Task: estimate the r2SCAN+D3(BJ) result for monoclinic Mo$_3$S$_4$SeTe in Cm.
Answer: shortest center-to-vertex distance in the Mo coordination polyhedron 2.388 Å and maximum first-shell Mo–neighbour separation r$_{max}$ 2.716 Å

Q: What does DFT-HSE06 give for cubic Zr-Ru-Ni-Mg compound ZrRuNiMg in F$\bar{4}$3m?
A: The minimum optical phonon frequency ω$_{min}$ at the Γ point (imaginary modes negative) is 182.4 1/cm.

Q: What does DFT-r2SCAN give for monoclinic CSi$_2$ in P2/m?
A: The mean distance d$_{avg}$ of the 4 nearest atoms from the C site is 1.811 Å.

Task: estimate the mBEEF result for Zn2PS4 in I-42m (remark: doubtful: it includes the strain energy of another functional's geometry).
Answer: E$_{form}$ -0.3 eV/atom

Q: What does DFT-r2SCAN give for orthorhombic W-Ru-Co-Pd compound WRuCoPd in Pmmm?
A: The minimum optical phonon frequency ω$_{min}$ at the Γ point (imaginary modes negative) is 79.19 1/cm.

Q: What does DFT-r2SCAN give for orthorhombic barium calcium magnesium telluride BaCaMgTe$_3$ in Cmcm ((100) in-plane biaxial strain of +3%) (remark: without LO-TO splitting)?
A: The maximum zone-center phonon frequency (no LO-TO splitting) is 277 1/cm.

Task: estimate the SevenNet-l3i5 (machine-learned potential) result for trigonal K$_6$O$_2$S in P$\bar{3}$1m.
Answer: minimum optical phonon frequency ω$_{min}$ at the Γ point (imaginary modes negative) 67.65 1/cm

Task: estimate the DFT-r2SCAN result for ScHfSnN in P-6m2.
Answer: density ρ 8.866 g/cm³, nearest-neighbor distance averaged over all atoms 2.439 Å, a-axis length 3.266 Å, lattice constant c 14.45 Å and mean distance d$_{avg}$ of the 3 nearest atoms from the Hf site 2.274 Å